{"formula": "NbZrN2", "sg": "C2/m", "xc": "DFT-LDA", "volume [Å³/atom]": 11.0}
{"formula": "tetragonal Sn₂Pd₂Nd", "sg": "I4/mmm, #139", "case": "-1% axial strain in the [100] direction", "xc": "MACE-MPA-0 (machine-learned potential)", "volume [Å³/atom]": 23.0}
{"formula": "triclinic CH₃F₂NOS", "sg": "P-1, #2", "case": "at p = 2 GPa", "xc": "r2SCAN+D3(BJ)", "volume [Å³/atom]": 9.8}
{"formula": "trigonal SnVTa₂Se₈", "sg": "P3m1, #156", "case": "-2% axial strain in the [11-20] direction", "xc": "r2SCAN+rVV10", "volume [Å³/atom]": 22.9}
{"formula": "GdAlH6", "sg": "R-3m", "xc": "GGA-PBEsol", "volume [Å³/atom]": 8.4}
{"formula": "tetragonal ordered CaMg₀.₅Zn₁.₅Ag₂", "sg": "P-4m2, #115", "xc": "PET-MAD-S 1.6 (machine-learned potential)", "volume [Å³/atom]": 20.7}
{"formula": "hexagonal CdCaPH", "sg": "P6₃mc, #186", "xc": "MS0", "volume [Å³/atom]": 19.2}
{"formula": "monoclinic ordered Hf₀.₅Zr₀.₅Mo₂O₈", "sg": "Pm, #6", "case": "(001) in-plane biaxial strain of +0.8%", "xc": "r²SCAN", "volume [Å³/atom]": 18.1}